Crystal	Symmetry	Case	Functional	Remark	Result
BN	F-43m	C on B's site next to Mg on B's site, charge +1, spin 1/2, about Cs symmetry, nucleus: N with 3 B at 1.50 to 1.51 Å and 1 Mg at 1.83 Å, 3.02 Å from the atom with the most spin, mean of 2 alike	HSE06	-	a_iso(¹⁴N) 1.46 MHz; ¹⁴N anisotropic hyperfine constant b (A∥ = a + 2b) 2.38 MHz; ¹⁴N nuclear quadrupole coupling constant -3.06 MHz; quadrupole asymmetry parameter 0.06; Voronoi spin population of the atom 0.038 electrons; integrated s spin density inside the atomic PAW sphere 0.001 electrons
OH-terminated amorphous SiO2 (4.1 OH nm⁻²)	-	band of the Si-O stretch of OH bonded to Si (mixed with the motion of the slab's own bonds; the lower in wavenumber of 2 such; 4 modes per cell) at the reacting site before the step O-H* + Si(nPr)(OMe)3 → O-Si(OMe)3* + C3H8, lateral cell size 1.5 nm²	PBEsol	not checked against measurements; one small patch, and a learned potential made the glass	out-of-plane IR intensity per cell 230 km/mol
NiCl2(10-14) with one added NiCl2 unit	-	reaction Ni(OCH3)* + Cl* → NiCl(OCH3)(g) at the added Ni atom (originally bonded to 4 Cl), lateral cell area of 1.44 nm²	rev-vdW-DF2//r2SCAN+rVV10	not checked against measurements; its electronic state is in doubt	desorption energy (E_des) of the etch product 1.26 eV
near-interface V_O–N defect in the SiO2/GaN(1-100) stack	-	at a depth of 0.7 Å in amorphous SiO2 from interface 1	TASK	one site in one model; shallow levels aren't counted; includes a wider rearrangement of the stack	stable charge state q at E_F = E_V (GaN) 0.00 e; stable defect charge state at E_F = E_C of GaN -1 e
the reaction Si3H8* → SiH3SiH2* + SiH3* on Ni-terminated δ-Ni2Si(100) (axes b < a < c) precovered with 5.7 Cl per nm²	-	1.05 nm² cell	rev-vdW-DF2	this method missed its lab check on clean surfaces' barriers; the layer rearranges into a higher form than its reference, and a lower one may exist; an adsorbate has partly split; only an estimate, as no saddle converged	reverse barrier referenced to the products adsorbed separately 2.35 eV
amorphous indium gallium zinc oxide with an atomic ratio of In:Ga:Zn = 1:1:4	-	O atom (bonded to 2 In and 2 Zn; 3.86 Å from the defect) at interstitial H (charge +1; as a hydroxyl; nearest metals Zn at 2.4 Å, Ga at 2.4 Å, Zn at 2.6 Å, In at 2.7 Å and Ga at 3.3 Å)	r²SCAN	such values missed their lab check; a learned potential made the glass; includes a lasting rearrangement of the glass	C_Q (e²qQ/h) of ¹⁷O -1.66 MHz; η (EFG) 0.88
Y	P63/mmc	(01-12) cleavage, cut across the 1.42 Å interlayer gap	r²SCAN	a lower, probably false magnetic state was set aside	normal traction T_n at rigid opening δ = 1.05 Å 8.89 GPa; normal traction T_n at rigid opening δ = 1.4 Å 8.40 GPa; normal traction T_n at rigid opening δ = 1.9 Å 6.84 GPa; normal traction T_n at rigid opening δ = 2.6 Å 4.45 GPa; normal traction T_n at rigid opening δ = 3.6 Å 1.97 GPa
bare AlN(10-10)	-	surface N atom (bonded to 3 Al, and to Zr of the adsorbate; 0.2 Å above the adsorbate-free surface's top heavy atom) beside reacted ZrCp(NMe2)3 (split into C9H17N2Zr (on Al and N) and C2H6N (on Al)), coverage 0.59 per nm²	r2SCAN ΔSCF on r2SCAN+rVV10 geometries	its lab check passed, but had no case like this; other products may be lower	N 1s core ionization energy (relative to the vacuum level of the surface with no adsorbate, calibrated using one experimental peak) 401.03 eV; N 1s core-level shift with respect to the substrate line -0.08 eV; N 1s BE shift from the substrate line (initial-state part only) 0.23 eV; relaxation contribution to the N 1s chemical shift with respect to the substrate peak -0.31 eV
strontium and zirconium co-doped GaN, hexagonal BN-like polymorph with planarity enforced, 4.17% and 4.17% of cation sites respectively	-	0 GPa, Ga44Sr2Zr2N48 quasirandom supercell, single configuration	r2SCAN+rVV10	-	average Bader charge of Ga 1.69 e; average Bader charge of Sr 1.41 e; average Bader charge of Zr 2.35 e; average Bader charge of N -1.70 e
alpha-Al2O3	R-3c	Ca–Zr complex (Ca_Al–Zr_Al), charge +1, spin 1/2, about C1 symmetry, nucleus: Al with 6 O at 1.80 to 2.01 Å, 1.97 Å from the atom with the most spin	r2SCAN on HSE06 geometries	-	²⁷Al quadrupolar coupling constant 4.65 MHz; Voronoi spin population of the atom -0.007 electrons
CH3CH2CH(ads) → CH3CH2C(ads) + H(ads) on Al/Cu-terminated η2-CuAl(001) in the b < c < a axis setting	-	-	rev-vdW-DF2	-	stretched C-H bond length in the TS geometry (bond breaking) 1.81 Å; magnitude of the TS imaginary frequency with the slab atoms held fixed 796 cm⁻¹; net Bader charge on the adsorbate in the activated complex -1.52 e; zero-point energy correction to the forward activation energy -0.14 eV
CW	P-6m2	Y impurity, chemical potentials bounded by the elemental phases or spontaneous vacancy formation, competing compounds not considered	PBEsol on r2SCAN geometries	the same calculation in r2SCAN missed its lab check; may not be converged with the cell's size; this route is in doubt	Q (V_W mechanism, equilibrium, W-rich, from the most stable site) 9.75 eV; equilibrium activation energy Q for diffusion via W vacancies in the C-rich limit, measured from its lowest-energy site 9.26 eV
perovskite cell of 8 BaZrO3 units with 1 of its zirconium atoms replaced by carbon	-	stress-free R3m crystal, a ≤ b ≤ c along the pseudocubic cell edges	PBEsol on r2SCAN+rVV10 geometries	not checked against measurements; its symmetry isn't settled	mean Ba Born charge Z* parallel to a 2.76 e; mean Born effective charge Z*_bb of Ba 2.76 e; average Born effective charge of Ba along the c axis 2.76 e; mean Zr Born charge Z* parallel to a 5.64 e; mean Born effective charge Z*_bb of Zr 5.64 e; average Born effective charge of Zr along the c axis 5.64 e
CTa	Fm-3m	(110)[1-10] shear loading, all other σ_ij = 0	r²SCAN	-	initial shear modulus 335 GPa
(2×2)-O/Ru(0001) (0.25 ML, hcp hollow)	-	Si atom (in a molecule with no bond to the surface; bonded to O and 3 C) of intact adsorbed SiMe3(OEt), at a coverage of 0.99/nm²	PBEsol ΔSCF on r2SCAN+rVV10 geometries	not checked against measurements; the hole is probably overscreened in this small cell	core-level Si 2p3/2 binding-energy shift (relative to Si bonded to O and 3 C in gaseous SiMe3(OEt), after adding the adsorbate-free surface's work function) -0.13 eV
4H-CSi	-	Rh atom occupying a Si lattice site, 4H polytype, charge -2, spin 3/2, on the hexagonal site of Si, about C3v symmetry, nucleus: Si with 4 C at 1.82 to 1.90 Å, 3.07 Å from the atom with the most spin, mean of 6 alike	DD-PBE0 on HSE06 geometries	the isotropic part lacks core polarization	Si-29 contact hyperfine constant -3.29 MHz; anisotropic ²⁹Si hyperfine constant b (A∥ = a + 2b) 0.22 MHz
amorphous In-Ga-Zn oxide (In:Ga:Zn = 1:1:2)	-	O atom (bonded to 2 In and 2 Zn; 3.62 Å from the defect) at interstitial H (charge +1; as a hydroxyl; nearest metals Zn at 2.4 Å, In at 2.6 Å, In at 2.7 Å, Zn at 2.9 Å and Zn at 3.0 Å)	r²SCAN	such values missed their lab check; a learned potential made the glass	C_Q (e²qQ/h) of ¹⁷O 1.56 MHz; η (EFG) 0.80
Zn/Hf co-doped rocksalt Al0.67Sc0.33N with 8.33% Zn and 8.33% Hf on the cation sites	-	0 GPa, Al24Sc16Hf4Zn4N48 quasirandom supercell, single configuration	r2SCAN+rVV10	-	ECN(Al) 5.8; mean bond length at Al sites 2.082 Å; ECN(Sc) 5.8; mean bond length at Sc sites 2.178 Å; ECN(Zn) 5.7; mean bond length at Zn sites 2.199 Å
CCH2NH2(ads) → CCHNH2(ads) + H(ads) on CoSi2(110) with mixed Co/Si termination	-	-	RPBE//rev-vdW-DF2	-	activation barrier relative to the adsorbed reactant 0.90 eV
reaction Rh(EtCp)(cod)* + O* → Rh(cyclo[C(CHCH3)CHCHCHCH])(cod)* + OH* on Rh(211)	-	cod: 1,5-cyclooctadiene	harmonic transition-state theory on optB88-vdW//rev-vdW-DF2	the same calculation in rev-vdW-DF2 missed its lab check on barriers; an adsorbate's ring lies on the surface, and has nearly left its metal; the barrier may be far too high, as the path may not begin at the reactant's lowest pose	log10 of the forward rate coefficient in s⁻¹ per surface site at 200 °C, for unit coverages of the reactants -1.6; log10 of the forward rate coefficient in s⁻¹ per surface site at 300 °C, for unit coverages of the reactants 0.8; log10 of the forward rate coefficient in s⁻¹ per surface site at 400 °C, for unit coverages of the reactants 2.5
complex of Ni_W and a nearby H adatom in unsupported monolayer 2H-WS2	-	-	r2SCAN+rVV10+SOC	such values missed their lab check	donor level (+/0) above E_v 0.14 eV; donor level (+/0) below E_c 1.57 eV; ε(+1/0) vs. vacuum -5.58 eV; acceptor level (0/-) above E_v 1.09 eV; acceptor level (0/-) below E_c 0.62 eV; ε(0/-1) vs. vacuum -4.64 eV
F_O-doped rutile-type GeO2 (P42/mnm) at 2.08% O-site occupancy (1.5×10^21 cm^-3)	-	periodic neutral impurities, r2SCAN lattice of the undoped host, spin-orbit coupling neglected	TASK on r2SCAN geometries	the same calculation in HSE06 missed its lab check	Burstein–Moss shift of the undoped host at the same electron concentration in the rigid-band approximation 1.458 eV; rigid-band conductivity effective mass of the pure host at the same free-electron density 0.500 m₀; bare plasma energy for the same number of electrons in the rigid bands of the undoped host 2.03 eV
NiSi2	Fm-3m	Ru atom occupying a Si lattice site, chemical potentials bounded by the elemental phases or spontaneous vacancy formation, competing compounds not considered	r²SCAN	not checked against measurements	defect formation energy of dissolved Ru, Ni-rich chemical potentials, bulk Ru reference -0.51 eV; defect formation energy of dissolved Ru, Si-rich chemical potentials, bulk Ru reference -0.34 eV
Zn atom occupying an Zr site in amorphous Cu50Zr50	-	site average	r²SCAN	a learned potential made the glass	Bader charge of Zn -0.28 e; V_B(Zn) 16.8 Å^3; local moment on the Zn atom 0 Bohr magnetons; separation of the zinc atom from its closest neighbor 2.61 Å
InGaZnO4	P2/m	W on Ga's site, Ga and Zn ordered in rows, charge +1, spin 1, about Cs symmetry, nucleus: W with 5 O at 1.88 to 2.14 Å, part of the defect and with the most spin	DD-PBE0 on HSE06 geometries	-	Voronoi spin population of the atom 1.483 electrons
rupture of the Si-N bond of Si(NH2)F2-N(SiH3)2 (cluster model of silicon nitride) in aqueous solution by the anion HO2⁻ with its O-O bond kept	-	3 extra explicit H2O, [etchant] = 1 M, associative pathway	r2SCAN-D4/SMD//B3LYP-D4	this method missed its lab check; the vibrations don't confirm a saddle	Gibbs energy ΔG of transition state 3 (silicon–oxygen bond formation) at 25 °C with respect to the reactants at infinite separation -2.8 kJ mol⁻¹
Al(C2H5)3 adsorbed on an aluminum-terminated Al3Ta(110) slab precovered with 17.9 tantalum atoms per nm²	-	simulation cell of 1.4 nm² in the surface plane	r2SCAN+rVV10//rev-vdW-DF2	the same calculation in rev-vdW-DF2 missed its lab check on clean surfaces; an adsorbed state may be short-lived; it may split as it lands	E_ads (negative if bound) -4.23 eV
the aqueous cleavage of the Si-O bond of Si(CH=CH2)(CH3)2-OSiH3 (a cluster model of a silylated oxide or low-k film) by H3PO4	-	3 further explicit waters, etchant at 1 mol/L, direct path with no adduct	LC-ωPBE-D3(BJ)/SMD//B3LYP-D4	this method missed its lab check	Gibbs free energy barrier at 25 °C (largest rise from the reactants or any preceding minimum) 94.8 kJ mol⁻¹; log10 of the Eyring rate constant per bond (s⁻¹) at 25 °C and 1 M etchant -3.8
wurtzite GaN	P63mc	Ca on Ga's site next to Fe on Ga's site, charge -1, spin 5/2, about Cs symmetry, nucleus: Fe with 4 N at 1.89 to 2.00 Å, part of the defect and with the most spin	DD-PBE0 on HSE06 geometries	transition-metal guests' couplings missed their lab check; the orbital term is left out, and may be large	isotropic hyperfine constant a of iron-57 -14.3 MHz; anisotropic ⁵⁷Fe hyperfine coupling constant b (A∥ = a + 2b) -0.31 MHz
monoclinic HfO2	P21/c	Ni atom occupying a Hf lattice site, -2 charge state with 2 unpaired e⁻	r2SCAN + T-matrix	not checked against measurements; the defect's scattering is probably a little low; a charged defect's resonance can depend on the cell's size; leaves out scattering by the defect's spin or reorientation; the host's anharmonic force constants fit less well than usual	f_res,min from the phonon scattering phase shifts, sharp or broad resonance 4.3 THz
In-Ga-O in the amorphous phase (In:Ga at. ratio 3:1)	-	In atom (bonded to 6 O; 2.77 Å from the defect) at interstitial H (charge -1; as a hydroxyl; nearest metals Ga at 2.3 Å, In at 2.6 Å, In at 2.8 Å, Ga at 3.0 Å and In at 3.3 Å)	r²SCAN	such values missed their lab check, which had only other elements; a learned potential made the glass; the structure isn't a minimum in HSE06; it may ionize in a larger cell; metals trap two of the electrons, and in HSE06 such forms are almost never as stable as charge +1; includes a lasting rearrangement of the glass	quadrupole coupling constant C_Q of ¹¹⁵In -186 MHz; η (EFG) 0.19
interstitial molecular O2 in amorphous In-Ga-Zn-O with In:Ga:Zn of 2:1:2	-	at a void-edge site hosting molecular O2 (S = 1) at q = 0, neither O coordinated to a metal	HISS	a learned potential made the glass; not checked against measurements, and a related check on crystals missed; one site in one model; includes a lasting rearrangement of the glass	transition level (0/2-) below E_c 1.26 eV; acceptor level (0/-) below E_c 0.87 eV